With RPBE on rescaled rev-vdW-DF2 geometries, we obtain for C in place of one Ni atom 4.4 Å below the Ni-terminated δ-Ni2Si(100) surface (axes b < a < c, C relaxes off the site) (remark: the same calculation in rev-vdW-DF2 missed its lab check on pure metals; the clean slab may be magnetic) a substitution energy E_sub with μ_C = E(CH₄) − 2 E(H₂) in the gas phase and μ_Ni from FM bulk Ni of 5.01 eV. Calculations on ScRu₃C (Pm3̄m, #221) with r2SCAN + spin-orbit coupling (remark: not checked against measurements) yield an electron-phonon coupling strength λ of 0.211, a transport electron-phonon coupling constant λ_tr of 0.234 and an ω_log of 22.3 meV. With r2SCAN + transition-state theory with a kT/h prefactor, we obtain for oxygen vacancy near the interface of (0001)-oriented GaN with Al₂O₃ (1.1 Å into the amorphous Al2O3 from interface 1, the Ga face, (0001), of GaN against Al2O3, total charge +1, reaction: H in the O vacancy → the vacancy + H on a nearby anion) (remark: one path at one site in one model; not checked against measurements) a common logarithm of the forward rate coefficient in s⁻¹, with zero-point correction, at 125 °C of -10.4, a common logarithm of the forward rate coefficient in s⁻¹, with zero-point correction, at 400 °C of -0.6, a log10 of the ZPE-corrected reverse rate constant in s⁻¹ at 125 °C of 7.5 and a log10 of the ZPE-corrected reverse rate constant in s⁻¹ at 400 °C of 9.9. Calculations on the F_O-Va_Zn complex in zinc oxide (charge +1, spin 1, about Cs symmetry, nucleus: O with 3 Zn at 2.00 to 2.02 Å, with the most spin, mean of 2 alike) with r2SCAN on HSE06 geometries (remark: in a test radical the isotropic part was over 25% off the all-electron value) yield an isotropic hyperfine parameter a for ¹⁷O of -34.3 MHz and an electron–nuclear dipolar coupling constant T for ¹⁷O (A∥ = A_iso + 2T) of -41.1 MHz. Calculations on an O atom (neighbours Zn at 1.98 Å (which has 4 O), Zn at 2.02 Å (4 O), In at 2.18 Å (6 O), In at 2.23 Å (6 O); 3.78 Å from the defect) at an O vacancy holding one H (charge +1; as H on metal; the missing O was bonded to 4 Zn; nearest metals Zn at 1.9 Å, Zn at 2.0 Å, Zn at 2.0 Å, Zn at 2.8 Å and Zn at 3.1 Å) in amorphous In-Zn oxide (In:Zn = 1:5) with DFT (r2SCAN) (remark: such values missed their lab check; a learned potential made the glass) yield a nuclear quadrupole coupling constant C_Q of ¹⁷O of -3.08 MHz and a quadrupole asymmetry parameter η of 0.29. Calculations on polar orthorhombic ZrO₂ with Ge substituting for 6.25% of the cations ((111) epitaxial film, biaxial strain of 0%, alloy modelled by one Zr₃₀Ge₂O₆₄ SQS, spatially uniform switching via a tetragonal structure) with DFT (LDA) (remark: not checked against measurements) yield a polarization switching barrier of 20.6 meV per formula unit, an E_reversed − E_initial (dopants fixed in place) of 9.6 meV per formula unit and a half the switched polarization along c of 48.1 μC cm⁻². Calculations on a Ga atom (bonded to 4 O; 3.65 Å from the defect) at interstitial H (charge +1; as a hydroxyl; nearest metals Ga at 2.4 Å, In at 2.7 Å, In at 2.7 Å, Ga at 3.0 Å and Zn at 3.3 Å) in amorphous indium gallium zinc oxide with an atomic ratio of In:Ga:Zn = 1:3:2 with DFT (r2SCAN) (remark: not checked against measurements; a learned potential made the glass; without the cell's charged background, about 0.2 eV higher per unit of positive charge; with the core hole its sign may differ) yield an initial-state Ga 1s core-level shift (CLS) from the mean Ga binding energy in the defect-free film of -0.01 eV and a change in the atom's initial-state Ga 1s binding energy on introducing the defect of 0.35 eV. With DD-RSH-CAM, we obtain for Ir_Hf in monoclinic hafnia a photoluminescence linewidth at room temperature for recombination of a conduction-band electron with the defect in charge state 0 of 0.66 eV. Calculations on interstitial hydrogen near the interface between amorphous ZrO₂ and the underlying amorphous Al₂O₃ (within amorphous ZrO₂, 2.8 Å off interface 1, attached to 1 O in charge state q = +1, to 2 Zr in charge state q = -1) with TASK (remark: one site in one model; its depth differs with its charge; the same calculation in HSE06 missed its lab check) yield an ε(+1/-1) − E_VBM, a-ZrO₂ of 3.45 eV. Calculations on the reaction O-H* + Ru(cymene)(chd) → O-Ru(chd)(cymene·H)* (Ru(cymene)(chd) = (1,3-cyclohexadiene)(p-cymene)ruthenium) on amorphous SiO₂ with 4.1 OH/nm² (1.45 nm² periodic slab model) with r2SCAN+rVV10 (remark: this method missed its lab check on barriers; a lower path may exist; one patch of a glass that a learned potential made; the reference surface relaxed to a lower form; the slab has a lower form) yield a transition-state energy relative to the separated reactants of 0.29 eV. With PBE0-D3(BJ)//ωB97X-D3(BJ), we obtain for the gas-phase dissociative ionization e⁻ + BaF → Ba⁺ + F + 2 e⁻ (remark: not checked against measurements) a thermochemical threshold E_th(0 K) of 11.13 eV. With HSE06 on r2SCAN+rVV10 geometries, we obtain for rs-Al₀.₇₅Sc₀.₂₅N doped with 12.5 cat.% Zn and compensated by V_N on 4.17% of the N sites (relaxed lattice parameters and positions (zero stress), one Al₃₀Sc₁₂Zn₆N₄₆ SQS, no configurational averaging) (remark: not checked against measurements) an E_VBM − E_VBM(wurtzite), aligned at the anions of 0.70 eV and a lowest unoccupied level relative to that of the wurtzite phase, aligned at the anions of 0.48 eV.